tetragonal Hf₅Ru₃ (P4/mmm, #123), lattice fixed to that of Ti₅Ru₃
functional: PET-OMAD-S (machine-learned potential)
VRH shear modulus G: 135.3 GPa
aggregate Young's modulus Y (VRH): 357.7 GPa
elastic stiffness coefficient c11: 536.6 GPa
elastic stiffness coefficient c12: 239.2 GPa
elastic stiffness coefficient c13: 249.5 GPa
elastic stiffness coefficient c33: 468.7 GPa

hexagonal YPtP (P6̄m2, #187)
functional: TM
DOS within ~0.2 eV of E_F: 0.375 states/eV per atom
average electron speed at the Fermi level: 5.415 10⁵ m/s

monoclinic K₂Cd₂STeSe (Cm, #8), biaxially strained by +0.75% in the (001) plane
functional: CHGNet 0.3.0 (machine-learned potential)
E_strain: 0.171 meV per atom
average in-plane normal stress (+ tensile, − compressive): 0.113 GPa

La2N3 (P-3m1)
functional: OFR2
V/N: 17 Å3/atom

hexagonal FeN₃O₃Br (P6₃mc, #186), at a pressure of 1 GPa
functional: HSE06+D3
remark: doubtful
directionally averaged hole effective mass (harmonic mean): 3.765 mₑ

Lu2S2Te (P-3m1)
functional: HSE06
calculated minimum direct band gap: 3.112 eV

PtAu3Pd3Al (C2/c)
functional: r²SCAN
Debye temperature from elastic constants: 229.4 K

MgCdS2 (Cm)
functional: PBEsol
configurational energy (Pmc21 ordering taken as zero): 1.344 meV per atom

monoclinic Si₂CGe (C2/m, #12)
functional: LDA
remark: doubtful: a label or description may not fit the structure that was computed
DOS within ~0.2 eV of E_F: 0.269 states/eV per atom

tetragonal CuMoFe₂Pt₄ (P4/mmm, #123)
functional: HSE06
V/N: 14 Å3/atom

tetragonal Ti₃Ni₅Al₂ (P4/mmm, #123)
functional: PBEsol
remark: doubtful
DOS within ~0.2 eV of E_F: 1.021 states/eV per atom

monoclinic PbCd₃S₄ (Pm, #6)
functional: PET-OMat-S+D3(BJ) (machine-learned potential)
remark: without LO-TO splitting
top zone-centre optical mode: 300 cm-1

orthorhombic VFeIr₂ (Pmmm, #47)
functional: SevenNet-0 (machine-learned potential)
remark: without LO-TO splitting
top zone-centre optical mode: 240 cm-1

monoclinic Fe₂Pt (C2/m, #12), at a pressure of 3 GPa
functional: MGGAC
DOS within ~0.2 eV of E_F: 0.634 states/eV per atom
near-E_F spin polarization: -58.55 %
max. atomic spin moment m_s: 3.091 μ_B

tetragonal NiCo₆In (P4/mmm, #123)
functional: PBEsol
calculated band-gap energy: 0.0 eV

trigonal MgZn₂Te₃ (P3̄m1, #164)
functional: PBEsol
formation energy per atom: -0.4 eV atom⁻¹